Calculated properties

V_O defect in the interface region of a-Al2O3 on a-SiO2, 0.9 Å into the amorphous SiO2 from interface 1, total charge 0, reaction: Si-Si + a free H atom → Si• + H-Si, or a bridge of H by HSE06 (remark: one path at one site in one model; the reactants have a lower arrangement; not checked against measurements) → reactant-state energy relative to the neutral site and a H atom in vacuum 0.00 eV
Al2Au (Fm-3m, No. 225), tin at the aluminum position, chemical-potential range limited by precipitation of the pure elements or by vacancies forming spontaneously, without other compounds as competing phases by PBEsol on r2SCAN geometries (remark: not checked against measurements) → solution energy of Sn under Au-rich conditions, relative to bulk Sn 0.12 eV, solution energy of Sn under Al-rich conditions, relative to bulk Sn 0.80 eV
monoclinic HfO2, calcium–fluorine defect pair (Ca_{Hf}–F_{i}), total spin moment of 1 μB in the -2 charge state and 0 μB in the -3 charge state, with a metastable structure in the -2 charge state by r2SCAN (remark: one charge is never the lowest (negative U); from an extrapolated curve; such barriers missed their lab check, and real ones can be far lower) → Marcus-theory energy barrier to electron capture, initial charge -2 0.67 eV
third transition state in the aqueous cleavage of the Si-N bond of Si(OH)2F-NHSiH3 (a cluster model of silicon nitride) by HF with H3PO4, 3 further explicit waters, etchant at 1 mol/L, its parts already together, associative path; at this point: Si-O breaks by B3LYP-D4/C-PCM → length of the Si–N bond to the leaving group 1.930 Å, imaginary frequency (absolute value) 80 cm-1
Al3Ni2 (P-3m1, No. 164), niobium diffusion by exchange with a vacancy, Ni-site substitutional–vacancy pair, vacancy also on the Ni site by RPBE on r2SCAN geometries (remark: the same calculation in r2SCAN missed its lab check; may not be converged with the cell's size; an upper bound) → activation energy for diffusion with a frozen-in vacancy concentration 0.80 eV
BN (F-43m), C on B's site next to a vacancy of B, charge 0, spin 1, about Cs symmetry, nucleus: B with 4 N at 1.51 to 1.58 Å, 3.04 Å from the atom with the most spin, mean of 2 alike by PBEsol on HSE06 geometries → a_iso(¹¹B) -6.07 MHz, axial part b of the boron-11 hyperfine tensor (where A∥ = a + 2b) 1.03 MHz, ¹¹B quadrupolar coupling constant CQ -0.50 MHz, Voronoi atomic spin population ρ -0.002 electrons
SiH2I2* dissociation to SiHI2* + H* over F-precovered (15.4 nm⁻²), Si-terminated C54-TiSi2(111), lateral cell area: 1.36 nm² by optB88-vdW//rev-vdW-DF2 (remark: the same calculation in rev-vdW-DF2 missed its lab check on clean surfaces' barriers; the layer has a lower arrangement that the search missed; the surface itself rearranges; counts from the reactant's rearranged layer; the top may be too high, as its layer is in a higher form than the reactant's; may include a further rebuilding of the surface) → apparent activation barrier, referenced to the gas-phase reactant 0.67 eV
In-Ga-Zn oxide (amorphous, 2:1:2 metal atomic ratio), O atom (bonded to 3 In and 1 Ga; 3.28 Å from the defect) at an O vacancy holding one H (charge +1; as H on metal; the missing O was bonded to 3 In and 1 Zn; nearest metals In at 1.8 Å, Zn at 2.0 Å, In at 2.2 Å, Ga at 3.5 Å and Zn at 3.7 Å) by HSE06 on r2SCAN geometries (remark: such values missed their lab check; a learned potential made the glass; includes a lasting rearrangement of the glass; the sign means little, as η is near 1) → ¹⁷O NMR quadrupolar coupling parameter C_Q -3.91 MHz
amorphous In-Ga-Zn oxide (In:Ga:Zn = 2:1:3), In atom (bonded to 5 O at 2.06 to 2.21 Å), defect-free, quenched sample 7 by r2SCAN with semicore states (remark: such values missed their lab check, which had only other elements; a learned potential made the glass; the sign means little, as η is near 1) → ¹¹⁵In nuclear quadrupole coupling constant (C_Q) 224 MHz
the aqueous cleavage of the Si-H bond of Si(SiH3)3-H (a cluster model of silicon) by OH⁻, 2 further explicit waters, etchant at 1 mol/L, associative path by ωB97M-V/SMD//B3LYP-D4 (remark: this method missed its lab check) → maximum Gibbs energy rise from the reactants or any minimum to a later transition state at 25 °C 64.7 kJ mol⁻¹, decadic logarithm of the Eyring–Polanyi rate per bond in s⁻¹ at 25 °C with etchant at 1 mol dm⁻³ 1.5, base-10 logarithm of the second-order rate constant per bond in L/(mol·s) from the Eyring equation at 25 °C and infinite dilution 1.5
initial complex formed between GeCl3OH and H2O in the gas phase before protolytic cleavage to GeCl2(OH)2 and HCl, spin singlet by ωB97M-V//ωB97X-D3(BJ) (remark: not checked against measurements) → enthalpy minus the summed enthalpies of the isolated reactants, all at 298 K -29.4 kJ mol⁻¹
the reaction SiBr3I* → SiBr2I* + Br* on Si-terminated Mo5Si3(110) by harmonic transition-state theory on r2SCAN+rVV10//rev-vdW-DF2 (remark: the same calculation in rev-vdW-DF2 missed its lab check on barriers; DFT didn't follow the whole path) → log10(k1/s⁻¹), forward step, T = 200 °C 10.6, log10(k1/s⁻¹), forward step, T = 300 °C 11.0, log10(k1/s⁻¹), forward step, T = 400 °C 11.2, log10 kb (s⁻¹ per site, unit coverages) at 300 °C -4.2, log10 of the reaction probability per incident gas molecule at 300 °C -0.2